monoclinic hafnium(IV) oxide, W_{Hf}–Si_{Hf} pair, ground-state configuration in each charge state by DD-r2SCAN (remark: the supercell may bias an open shell's anisotropy; not checked against measurements) -> slope of the defect formation energy versus biaxial strain in the (001) plane (tensile positive) for charge state 0 113 meV/%, strain coefficient of the formation energy for uniaxial stress along [100], tension positive, charge state q = 0 -19 meV/%
MgBr2 layer stacked antiparallel on HfSe2 in the AbC CbA configuration, stacking notation starts at the bottom, capitals mark anions, common in-plane lattice imposed on the layers by rev-vdW-DF2 (remark: not checked against measurements) -> electrostatic potential of the top vacuum region relative to the bottom one 109.0 mV
alpha-gallium mononitride, v_{N}–Al_{Ga} pair, M_tot = 1 μ_B at q = +2, M_tot = 0 μ_B at q = +1 by r2SCAN (remark: one charge is never the lowest (negative U); the pair isn't bound at some charges; one charge would lose its carrier to a band; such barriers missed their lab check, and real ones can be far lower) -> classical e⁻ capture barrier (CCD curve crossing, q_initial = +2) 0.70 eV, classical hole trapping barrier from configuration-coordinate potential energy curves, defect charge +1 before capture 0.24 eV
cubic gallium monoarsenide, Fe_{i} defect, charge +1, spin 3/2, about C3v symmetry, nucleus: As with 4 Ga at 2.47 to 2.53 Å and 1 Fe at 2.78 Å, 2.78 Å from the atom with the most spin, mean of 3 alike by DD-PBE0 on HSE06 geometries (remark: the isotropic part lacks core polarization) -> isotropic hyperfine coupling to arsenic-75 30.6 MHz, ⁷⁵As dipolar hyperfine coupling A_dip (A∥ = A_iso + 2A_dip) 1.97 MHz
β-Si3N4(0001) with 6.0 NH2/nm² and 6.0 NH/nm², band of the twist of NH2 bonded to two Si (one mode per cell) at the reacting site after the step N-MoCl4* + NH3 → N-MoCl3(NH2)* + HCl (earlier: MoCl5 binds at N-H and loses Cl as HCl; one surface proton had also moved), slab model with a cell area of 1.5 nm² by r2SCAN+rVV10 (remark: not checked against measurements; the product may have lower forms) -> absolute IR intensity A per cell (E-field perpendicular to the surface) 5.8 km/mol
amorphous mixed oxide of indium, gallium and zinc in the atomic proportions 3:1:1, O atom (neighbours Ga at 1.83 Å (which has 4 O), Zn at 1.93 Å (4 O), In at 2.16 Å (5 O)), defect-free, melt-quenched sample 6, broadened by 1 eV, energy scale aligned to the experimental peak of ZnO by r2SCAN with half a core hole (remark: not checked against measurements; a learned potential made the glass) -> O K-edge σ_abs at peak 1 of 2 0.96 Mb, maximum cross-section σ_max of O K-edge absorption peak 2 of 2 1.17 Mb
amorphous Ga2O3, Ga atom (neighbours O at 1.85, 1.87, 1.88 and 1.88 Å; nearest metal Ga at 2.81 Å; 3.2 Å from the defect) at an O vacancy holding one H (charge 0; as H on metal; the missing O was bonded to 3 Ga; nearest metals Ga at 1.9 Å, Ga at 2.2 Å, Ga at 2.3 Å, Ga at 3.0 Å and Ga at 3.5 Å) by HSE06 on r2SCAN geometries (remark: not checked against measurements; a learned potential made the glass; this method's Ga and In couplings were 30 to 70% too small in two measured radicals; the isotropic part lacks core polarization; this form is never the stable one in HSE06) -> A_iso(⁶⁹Ga) 23.5 MHz, principal hyperfine parameter Aii(⁶⁹Ga), smallest by absolute value 20.3 MHz, principal ⁶⁹Ga HFCC (middle in magnitude) 20.8 MHz, principal ⁶⁹Ga hyperfine coupling constant of largest magnitude 29.3 MHz
cubic ordered In0.25Al0.75P (P-43m, no. 215), Ir_{In} defect, chemically ordered alloy by G0W0 from r2SCAN + r2SCAN relaxation energies (remark: spin-orbit coupling matters here, and is left out; less sure for a partly filled d or f shell; the host's gap may be too narrow; not converged with the cell's size; not checked against measurements) -> transition level ε(2+/+) measured from the VBM 0.46 eV
amorphous In-Ga-O with In:Ga = 1:1, Ga atom (bonded to 4 O; 3.08 Å from the defect) at an O vacancy holding two H (charge +2; as one H on metal and a hydroxyl; the missing O was bonded to 3 Ga; nearest metals Ga at 1.9 Å, Ga at 2.0 Å, Ga at 2.4 Å, In at 3.3 Å and Ga at 3.3 Å) by r2SCAN (remark: not checked against measurements; a learned potential made the glass; without the cell's charged background, about 0.2 eV higher per unit of positive charge; with the core hole its sign may differ) -> Ga 1s binding energy shift in the initial-state approximation, relative to the Ga mean in the pristine film -0.30 eV, initial-state ΔBE(Ga 1s) vs. the same atom without the defect 0.09 eV
crystalline silicon (Fd-3m) doped to 1.5×10²¹ cm⁻³ with substitutional sulfur (3.12 atomic percent), neutral dopants on a regular lattice, r2SCAN cell of the dopant-free crystal, SOC off by TASK on r2SCAN geometries (remark: not checked against measurements; its carriers are neither clearly free nor bound; the conduction band edge is ill-defined) -> doping-induced shift of the lowest level of the split conduction band edge -0.409 eV, Bloch spectral weight of the lowest-lying level of the split CB edge 57 %, doping-induced shift of the second-lowest level of the split conduction band edge 0.230 eV, Bloch spectral weight of the next-to-lowest level of the split CB edge 36 %
gaseous Ga(MeCp), name: (methylcyclopentadienyl)gallium by binary-encounter-Bethe (BEB) theory on G0W0 levels//ωB97X-D3(BJ) (remark: this method missed its lab check) -> maximum total electron-impact ionization cross section 18.4 Å²
Ru2Al3 (I4/mmm), He migration by the interstitial mechanism, in the fastest direction, within the (001) plane, under 1 bar of He, as if the solution stayed dilute and no compound formed by RPBE + harmonic transition-state theory on rescaled r2SCAN geometries and vibrations (remark: not checked against measurements; reaching this path from the most stable site may cost more) -> log₁₀ of the permeability Φ (atoms m⁻¹ s⁻¹) at 100 °C -47.6, log₁₀ of the permeability Φ (atoms m⁻¹ s⁻¹) at 400 °C -19.2, log₁₀ of the permeability Φ (atoms m⁻¹ s⁻¹) at 800 °C -6.0
the reaction RuH2(PF3)4* → RuH2(PF3)3* + PF3* on Al-terminated RuAl(100) precovered with 14.9 Al per nm², 1.61 nm² cell by optB88-vdW//rev-vdW-DF2 (remark: the same calculation in rev-vdW-DF2 missed its lab check on clean surfaces' barriers; the layer is metastable; the clean surface's value is doubtful) -> ETS(covered) − ETS(clean), both relative to the gas phase 0.88 eV
an extra Ta atom in hydrogenated amorphous silicon nitride (SiN:H) with 20% H, charge +2, Fermi level at mid-gap, mean over cells' lowest sites by PBEsol on r2SCAN geometries (remark: not checked against measurements; the glass is a bond-switching model; the glass settled further in some cells) -> incorporation energy with respect to bulk Ta 3.21 eV, solution energy relative to an isolated Ta atom -5.72 eV
Si–O bond cleavage in Si(OSiH3)2(OH)-OSiH3 (a cluster model of SiO2) by HF in aqueous solution, plus 3 explicit H2O, etchant conc. 1 M, proceeding associatively by PBE0-D3(BJ)/SMD//B3LYP-D4 (remark: this method missed its lab check) -> Gibbs free energy of association of the separated reactants into the reactant complex at 25 °C 18.4 kJ/mol
cubic diamond (carbon), B_{i} defect, q = -1 by HSE06 (partly with r2SCAN force constants) + T-matrix (remark: not checked against measurements; from a small supercell, whose images affect the defect strongly) -> lowest phonon scattering resonance frequency (sharp or broad) from phase-shift analysis 13 THz
orthorhombic zirconium disilicide (ZrSi2) (Cmcm, no. 63), C49 structure with c < a < b, shearing of (010) planes toward [100], other stresses fully relaxed by r2SCAN -> elastic strain energy per atom at a shear strain of 18.6% 178.7 meV atom⁻¹, elastic strain energy per atom at a shear strain of 19.2% 190.1 meV atom⁻¹, elastic strain energy per atom at a shear strain of 19.7% 196.3 meV atom⁻¹, elastic strain energy per atom at a shear strain of 20.1% 202.8 meV atom⁻¹, elastic strain energy per atom at a shear strain of 21% 215.1 meV atom⁻¹
wurtzite AlN (P63mc), Ga on Al's site next to interstitial N, charge -3, atom: Ga with 4 N at 1.93 to 1.97 Å, part of the defect by PBEsol ΔSCF on r2SCAN geometries (remark: such values missed their lab check, which had only other elements) -> Ga 2p core-level shift with respect to Ga_Al in the 0 charge state -1.45 eV
(CH3)3CNH2* → CH3C(CH2)(CH3)NH2* + H* step on the (0001) facet of Ru precovered with 1.3 hfac per nm², 1.59 nm² cell, hfac: hexafluoroacetylacetonate by RPBE//rev-vdW-DF2 (remark: the clean surface's cell may differ in width) -> ETS(covered) − ETS(clean), both relative to the gas phase -0.33 eV
amorphous Ga-Zn-O with Ga:Zn = 2:1, O atom (of a hydroxyl; neighbours Ga at 1.93 Å (which has 4 O), Ga at 1.95 Å (4 O); H at 0.973 Å; 0.97 Å from the defect) at an O vacancy with two H 3.4 and 5.8 Å away (charge +2; as one H on metal and a hydroxyl; the missing O was bonded to 2 Ga and 1 Zn; the metals nearest to the vacant site are Ga at 1.7 Å, Ga at 2.0 Å, Zn at 2.2 Å, Ga at 3.3 Å and Zn at 3.4 Å) by HSE06 on r2SCAN geometries (remark: such values missed their lab check; a learned potential made the glass; includes a lasting rearrangement of the glass) -> ¹⁷O NMR quadrupolar coupling parameter C_Q 7.28 MHz, asymmetry parameter of the nuclear quadrupole interaction 0.74
an O vacancy with added N near the interface of amorphous SiO2 on amorphous InGaZnO4, 2.2 Å into the amorphous InGaZnO4 from interface 2 by r2SCAN (remark: one site in one model; a metastable level in HSE06; the glass itself may hold the carrier; the passivant doesn't stay bonded at the defect; the defect moves or rebonds away from this site; includes a wider rearrangement of the stack; an unsure charge correction; the same calculation in HSE06 missed its lab check) -> Fermi level above the amorphous InGaZnO4 VBM at which charge states +4 and +3 have equal formation energy 0.99 eV
gas-phase dissociative ionization e⁻ + YCp2Br → YCpBr⁺ + Cp + 2 e⁻ by ωB97M-V//ωB97X-D3(BJ) (remark: not checked against measurements) -> thermochemical reaction threshold ΔE(0 K) 10.17 eV
elementary step Si3H8* → SiH3SiH2* + SiH3* over the Si termination of NiSi2(111) in the presence of preadsorbed nickel (15.6 atoms/nm²), periodic surface cell of 1.15 square nanometres by harmonic transition-state theory on optB88-vdW//rev-vdW-DF2 (remark: the same calculation in rev-vdW-DF2 missed its lab check on clean surfaces' barriers; the barrier may be far too high, as the path may not begin at the reactant's lowest pose; the saddle is mainly another motion than the bond's breaking) -> log10 of the reverse rate constant in s⁻¹ at 300 °C, per site at unit coverages 0.0, log₁₀ of the surface reaction probability per collision from the gas phase at 300 °C 0.0
diamond cubic elemental silicon (Fd-3m, no. 227), O_{Si} defect, M_tot = 0 μ_B at q = 0, M_tot = 1 μ_B at q = -1 by r2SCAN (remark: it has rearranged away from the named sites) -> configuration-coordinate difference ΔQ between the q = 0 and q = -1 equilibrium geometries 1.75 amu^½ Å, largest atomic displacement between the 0 and -1 charge states 0.13 Å
(10-14) MnCl2 surface, reaction Mn(HCOO)* + Cl* + HCOOH(g) → Mn(HCOO)2* + HCl(g) at a top Mn atom (originally bonded to 5 Cl), in-plane supercell area: 1.58 nm2 by RPBE//r2SCAN+rVV10 (remark: not checked against measurements) -> reaction energy ΔE for taking up the ligand 0.46 eV
Si2CN4 (Aea2), Mg on C's site by r2SCAN (remark: this charge state isn't settled) -> Bader charge of the Mg atom in charge state +3 1.75 e, Bader charge of the Mg atom in charge state +2 1.75 e, Bader charge of the Mg atom in charge state +1 1.75 e, Bader charge of the Mg atom in charge state -1 1.72 e, Bader charge of the Mg atom in charge state -2 1.70 e
fluorinated α-Al2O3(0001) with 15.3 F/nm², ligand transfer F* + SiFCl3 → Cl* + SiF2Cl2, which hands Cl to a top Al atom (originally bonded to 3 O and 3 F), in-plane supercell area: 1.37 nm2 by rev-vdW-DF2//r2SCAN+rVV10 (remark: r2SCAN+rVV10 missed its lab check on barriers; a surface atom is also pulled from its site) -> ΔE‡ relative to the adsorbed state 3.12 eV, transition state energy with respect to the separated reactants 2.87 eV, transition-state energy relative to the adsorbed products 1.11 eV, largest cumulative energy rise from any state to a later one on the reaction and desorption pathway 3.12 eV
Zn-doped InAlP2 (P-4m2, 3.12% of Al sites substituted, 3.4×10²⁰ cm⁻³), chemically ordered alloy, periodic neutral impurities, r2SCAN lattice of the undoped host, spin-orbit coupling neglected by LAK on r2SCAN geometries (remark: not checked against measurements) -> number of free holes per dopant atom 1
clean (110)-oriented In0.5Ga0.5As surface, O atom (bonded to As and Ga of the surface) of adsorbed atomic O, surface coverage 0.69 nm⁻² by HSE06 ΔSCF on r2SCAN+rVV10 geometries (remark: not checked against measurements; the alloy is an ordered stand-in; a bond of the surface opens) -> O 1s core-level shift with respect to O bound to 2 H atoms in gaseous H2O -5.27 eV
gas-phase reaction of RhCl(CO) with HBr giving the oxidative-addition product RhHBrCl(CO) by r2SCAN-D4//ωB97X-D3(BJ) (remark: the same calculation in ωB97M-V missed its lab check on activation energies) -> ΔH‡(298 K) relative to separated reactants on the triplet surface -28.1 kJ/mol
aqueous cleavage of the Si-H bond of Si-H at a corner of a ten-atom cage cut from silicon and capped with H, as on a (111) face (a cluster model of silicon) by water (helped by H3PO4), plus 3 explicit H2O, etchant conc. 1 M, proceeding associatively by r2SCAN-D4/SMD//B3LYP-D4 (remark: this method missed its lab check; in ωB97M-V/SMD it lies below a neighboring minimum, so is no barrier from that side) -> Gibbs free energy of the first transition state (Si-O bond formation and H transfer) relative to the separated reactants at 25 °C 130.7 kJ/mol
polar orthorhombic (Pca21) HfO2 with Sr on 6.25% of the cation sites and compensating vacancies on 3.12% of the O sites, (111) film at +2% biaxial strain, one quasi-random Hf30Sr2O62 cell, lowest unconstrained path found for polarization reversal in 32 formula units by r2SCAN+rVV10 (remark: not checked against measurements; the polar phase is strongly distorted; the saddle is unconfirmed) -> polarization switching barrier 36.4 meV per formula unit